First-principles data

Measurements on unstrained ZnTe (phase not stated) find a hole mass of 0.6 m_e (weighted average). TASK gives hexagonal zinc telluride (space group P63mc) (-2.4% biaxial strain in the (10-10) plane) a directionally averaged hole effective mass (harmonic mean) of 0.348 m_0.
TASK predicts that K1 O2 Ta1 (space group R3m) has a directionally averaged hole effective mass (harmonic mean) of 0.613 m_0.
r²SCAN predicts that Al5 As2 N3 (space group C2) (remark: doubtful) has a directionally averaged hole effective mass (harmonic mean) of 1.376 m_0.
TM gives La2 Mg1 O6 Ti1 (space group R-3) a directionally averaged hole effective mass (harmonic mean) of 1.074 m_0.
r²SCAN predicts that Al1 N1 O8 Sc4 Si1 (space group P21/c) has a directionally averaged hole effective mass (harmonic mean) of 3.709 m_0, a shear modulus (VRH average) of 73.19 GPa, a polycrystalline Young's modulus (Hill) of 191.2 GPa, a Poisson's ratio (Voigt–Reuss–Hill average) of 0.306 and a polycrystalline longitudinal elastic wave velocity v_l of 8.490 km s⁻¹.
mBEEF gives HfP2O6F2 (space group P-3m1) (remark: doubtful) a directionally averaged hole effective mass (harmonic mean) of 2.266 m_0.
r2SCAN+D3(BJ)-ATM+SOC predicts that C12H24N2Te2 (space group P-1) (remark: doubtful) has a directionally averaged hole effective mass (harmonic mean) of 4.847 m_0.
DFT-LDA gives Ag1 Cd1 S2 Tl1 (space group P2/c) (on the lattice of KAgCdS2) a directionally averaged hole effective mass (harmonic mean) of 0.864 m_0.
r²SCAN predicts that Ge1 O6 Sn3 Zn2 (space group Cm) has a directionally averaged hole effective mass (harmonic mean) of 1.578 m_0.
HSE predicts that F6 Ga1 Tl1 (space group R-3) (+1.5% biaxial strain in the (0001) plane) (remark: doubtful) has a directionally averaged hole effective mass (harmonic mean) of 1.936 m_0.
r²SCAN predicts that Ba2 Bi1 O6 Ta1 (space group R-3) (+2.4% shear strain between [1-100] and [0001]) (remark: doubtful) has a directionally averaged hole effective mass (harmonic mean) of 0.406 m_0.
rVV10 predicts that C16H48Ge4Tl2P2 (space group P-1) (remark: doubtful: the cell isn't fully relaxed) has a directionally averaged hole effective mass (harmonic mean) of 6.244 m_0.